| formula | space group | method | result |
|---|---|---|---|
| K2TlAs | Pbcm | r2SCAN+rVV10 | closest Tl–As contact distance 2.87 Å; closest K–As contact distance 3.33 Å; shortest K–K bond length 3.45 Å |
| Au4ZnIn | No. 11 | r²SCAN | closest Au–Zn contact distance 2.57 Å; closest Au–In contact distance 2.78 Å; shortest Au–Au bond length 2.84 Å |
| Sr3PtI3 | No. 11 | r2SCAN+rVV10 | closest Sr–Pt contact distance 3.00 Å; closest Sr–I contact distance 3.25 Å |
| RbNaThBr6 | No. 163 | r2SCAN+rVV10 | closest Th–Br contact distance 2.85 Å; closest Na–Br contact distance 2.94 Å; closest Rb–Br contact distance 3.37 Å |
| Mg2Cu2Al | No. 71 | r²SCAN | closest Cu–Al contact distance 2.44 Å; closest Mg–Cu contact distance 2.72 Å |
| Ca2Pt5Ge3 | No. 72 | r²SCAN | closest Pt–Ge contact distance 2.40 Å; closest Ca–Pt contact distance 3.13 Å |
| RbFeBr4 | P21/m | r2SCAN+U+rVV10 | closest Fe–Br contact distance 2.35 Å; closest Rb–Br contact distance 3.46 Å |
| Na4Pu3HfS8 | No. 166 | r²SCAN | closest Hf–S contact distance 2.60 Å; closest Pu–S contact distance 2.79 Å; closest Na–S contact distance 2.88 Å |